Calculated properties

gas-phase dissociation RhCp(SMe2)⁺ → Rh(SMe2)⁺ + Cp | ωB97M-V//ωB97X-D3(BJ) (remark: not checked against measurements) | dissociation energy at 0 K 3.46 eV
methylated amorphous SiO₂ with 2.8 Si-CH₃/nm² and 1.4 OH/nm² (model of SiOCH), reaction O-H* + Ru(tmm)(CO)3 → O-Ru(CO)3(tmm·H)* (Ru(tmm)(CO)3 = tricarbonyl(trimethylenemethane)ruthenium) at a full inhibitor layer of 1,3-dimethylimidazol-2-ylidene (bound by IMe + H* → C5H9N2*; 0.7 per nm²), 1.45 nm² supercell, gas pressure 10 Pa | transition-state theory on optB88-vdW//r2SCAN+rVV10 (remark: not checked against measurements; from a constrained structure, not a true saddle; one patch of a glass that a learned potential made; the product can fall back, so it assumes a further step that takes 1 s; the slab may have a lower form; the true top may be higher; with estimated vibrations) | log10 of the net rate per site in s⁻¹, ignoring competing reactions (150 °C) -7.3 | log10 of the net rate per site in s⁻¹, ignoring competing reactions (250 °C) -8.6 | log10 of the net rate per site in s⁻¹, ignoring competing reactions (350 °C) -9.4